Computed values

- InZn in P6_3/mmc: r²SCAN+rVV10 shear modulus 22 GPa, Young's modulus 58 GPa
- Mn5Fe3Si16 in P4/mmm: r²SCAN shear modulus 127 GPa, Young's modulus 312 GPa
- GeMn2 in P4/nmm: r²SCAN shear modulus 54 GPa, Young's modulus 138 GPa
- Sc3O2N in P-3m1: r²SCAN shear modulus 135 GPa, Young's modulus 329 GPa
- Cs2O3V in Cmcm: r²SCAN+U shear modulus 13 GPa, Young's modulus 36 GPa
- WTe3O12 in R-3: r²SCAN shear modulus 114 GPa, Young's modulus 248 GPa
- Al5LiS8 in P-4: r²SCAN shear modulus 28 GPa, Young's modulus 70 GPa
- Ge4MoO11 in P-1: r²SCAN shear modulus 121 GPa, Young's modulus 300 GPa
- Ac2CuSbSe5 in Pnma: r²SCAN+rVV10 shear modulus 26 GPa, Young's modulus 69 GPa
- Sr3In4Ga2As6 in P2/m: r²SCAN shear modulus 33 GPa, Young's modulus 82 GPa
- Rb3K3BaHfNb6O21 in P1: r²SCAN shear modulus 55 GPa, Young's modulus 144 GPa
- O6Ti2W in P-31m: r²SCAN+U shear modulus 117 GPa, Young's modulus 301 GPa